Computed values

Task: estimate the RPBE ΔSCF on r2SCAN+rVV10 geometries result for a surface Ru atom (bonded to 9 Ru, and to N of the adsorbate; level with the adsorbate-free surface's top heavy atom; one of 2 alike) beside the adsorbed product of the step SiMe3(NMe2) → SiMe3* + NMe2* on pristine ruthenium (0001) substrate (adsorbed at an areal density of 0.99/nm²) (remark: its lab check passed, but had no case like this; the product may have lower forms).
Answer: core-level Ru 3d5/2 binding energy (from the Fermi level, calibrated to one measured line) 279.80 eV and core-level Ru 3d5/2 binding-energy shift (relative to the substrate's own line) -0.20 eV

Task: estimate the r2SCAN ΔSCF on r2SCAN+rVV10 geometries result for a Ru atom (bonded to 6 C, and to 4 Co of the surface) of intact adsorbed RuCp2 on pristine cobalt (0001) substrate (adsorbed at an areal density of 1.19/nm²) (remark: its lab check passed, but had no case like this; partly dissociated, with a bond stretched by over 18%; its calibration, in a metal, may not carry over; at best metastable, as a reacted form is lower; about the mean of a spin-split line; less sure for a transition metal in a compound).
Answer: core-level Ru 3d5/2 binding energy (from the Fermi level, calibrated to one measured line) 279.66 eV

Task: estimate the PBEsol ΔSCF on r2SCAN+rVV10 geometries result for a Ru atom (in HO4Ru; bonded to 4 O) of reacted RuO4 (turned into HO4Ru (with H from the slab, on Ge)) on germanium (100) surface (2×1) whose dimers each carry one hydrogen atom and one OH group, with all the groups on the same side of the row (adsorbed at an areal density of 0.78/nm²) (remark: its lab check passed, but had no case like this; its calibration, in a metal, may not carry over; other products may be lower; less sure, as electrons probably drifted into a level that the hole pulls down; less sure for a transition metal in a compound).
Answer: core-level Ru 3d5/2 binding energy (from the vacuum level of the adsorbate-free surface, calibrated to one measured line) 286.82 eV